First-principles data

According to optB88-vdW, HfO$_{2}$ in P4$_{2}$/nmc (+3% biaxial strain in the (001) plane, other dimensions held) has an E$_{strain}$ of 35.69 meV atom⁻¹ and a mean in-plane normal stress in the tension-positive convention of 15.89 GPa.

According to PET-MAD-S 1.6 (machine-learned potential), Pb$_{2}$MgSe$_{2}$Te in P$\bar{3}$m1 (+2.4% uniaxial strain along [0001], other dimensions held) has an E$_{strain}$ of 4.117 meV atom⁻¹ and a uniaxial stress (tension positive) of 1.929 GPa.

At the r2SCAN+D4 level, GaAlP$_{2}$ in R3m (+1.2% biaxial strain in the (0001) plane) shows an E$_{strain}$ of 3.702 meV atom⁻¹ and a mean in-plane normal stress in the tension-positive convention of 2.402 GPa.

At the PET-MAD-S 1.6 (machine-learned potential) level, Na2Li3F5 in I4/mmm (-3% biaxial strain in the (001) plane) shows an E$_{strain}$ of 8.311 meV atom⁻¹ and a mean in-plane normal stress in the tension-positive convention of -4.781 GPa.

According to PBEsol, InNbO$_{4}$ in Cmmm (+3.6% biaxial strain in the (010) plane) has an E$_{strain}$ of 48.12 meV atom⁻¹ and a mean in-plane normal stress in the tension-positive convention of 16.32 GPa.

At the Stillinger-Weber (force field) level, CdZnS$_{2}$ in P$\bar{4}$m2 (-1% biaxial strain in the (110) plane) shows an E$_{strain}$ of 1.585 meV atom⁻¹ and a mean in-plane normal stress in the tension-positive convention of -1.183 GPa.

According to SevenNet-0 (machine-learned potential), MoCoCu$_{2}$ in Amm2 (+3% uniaxial strain along [100]) has an E$_{strain}$ of 6.457 meV atom⁻¹ and a uniaxial stress (tension positive) of 5.346 GPa.

According to rev-vdW-DF2, TlSbPF in R3m (+0.75% uniaxial strain along [1-100]) has an E$_{strain}$ of 0.183 meV atom⁻¹ and a uniaxial stress (tension positive) of 0.265 GPa.

According to PET-OMat-S (machine-learned potential), rock-salt HfN (-2.4% biaxial strain in the (001) plane, other dimensions held) has an E$_{strain}$ of 29.29 meV atom⁻¹ and a mean in-plane normal stress in the tension-positive convention of -18.17 GPa.

At the SevenNet-0 (machine-learned potential) level, a sheet of SnGeHf2O6 (+0.5% biaxial strain in its plane) shows an E$_{strain}$ of 0.437 meV atom⁻¹ and an average in-plane stress (tensile positive) of 0.561 N/m.

At the PBE level, Co$_{2}$GeSi in P2$_{1}$ (+0.5% uniaxial strain along [010]) shows an E$_{strain}$ of 0.187 meV atom⁻¹ and a uniaxial stress (tension positive) of 1.070 GPa.

At the PET-OMat-S (machine-learned potential) level, δ-TiN (-3% uniaxial strain along [001]) shows an E$_{strain}$ of 14.36 meV atom⁻¹ and a uniaxial stress (tension positive) of -16.87 GPa.

According to LDA, Cd4S3Te in P3m1 (-3.6% biaxial strain in the (0001) plane) has an E$_{strain}$ of 21.14 meV atom⁻¹ and a mean in-plane normal stress in the tension-positive convention of -3.669 GPa.

At the r²SCAN level, CsBiRe$_{2}$O$_{8}$ in P$\bar{3}$m1 (+3% biaxial strain in the (0001) plane) (remark: doubtful) shows an E$_{strain}$ of 5.625 meV atom⁻¹.

At the PBEsol level, In2Al2N3As in Cm (-2.4% uniaxial strain along [010]) shows an E$_{strain}$ of 3.655 meV atom⁻¹ and a uniaxial stress (tension positive) of -3.075 GPa.

According to PBEsol, Fe$_{5}$Pt$_{3}$Ni$_{2}$ in P4/mmm (-1.5% biaxial strain in the (100) plane) (remark: doubtful) has an E$_{strain}$ of 8.288 meV atom⁻¹.